| Formula | Symmetry | Case | Functional | Remark | Result |
|---|---|---|---|---|---|
| cubic Zn2Ti3O(001) slab | P4_132 | 8.4 Å slab | DFT (r2SCAN) | - | average nearest-neighbour interatomic distance 2.177 angstrom; separation of the film's two opposite outermost atomic planes 7.651 angstrom; minimum nearest-neighbour distance 1.904 angstrom |
| InRhF6 | R-3 | Mn substituting for Rh, 1 in 4 | DFT (r2SCAN) | - | maximum local spin moment 3.784 Bohr magnetons |
| monoclinic WTaS3Se | Pm | substitutional tellurium impurity at the sulfur site (Te_S) (site 6 of 6), 1 of 12 replaced | rVV10 | - | electronic density of states near the Fermi level (within about 0.4 eV) 0.504 states/eV per atom |
| orthorhombic Sc6Y2Sb3As5 | Imm2 | - | DFT-PBEsol | - | ΔE_mix vs. Cmmm YSc3Sb4 and Cmmm YSc3As4 56.70 meV per atom |
| Ti4WGe3 | C2/c | neutral Ge vacancy (next to 2 Ge and 8 Ti), 32-atom cell, from the pure elements | DFT (r2SCAN) | - | formation energy E_f 3.07 eV |
| tetragonal VTaGe | P4/nmm | neutral antisite germanium on the vanadium sublattice (Ge_V), 24-atom supercell | WC | - | electronic density of states near the Fermi level (within about 0.4 eV) 0.576 states/eV per atom |
| monoclinic Mg5CaSe6 | C2/m | neutral native selenium interstitial (Se_i), 36-atom supercell, elemental reference states | optB88-vdW | doubtful: it includes the strain energy of another functional's geometry | formation energy E_f 1.98 eV |
| orthorhombic CdAuRbS2(001) slab | Pcca | 10.4 Å slab | PET-MAD-S 1.6 (machine-learned potential) | - | E_surf 0.57 J/m² |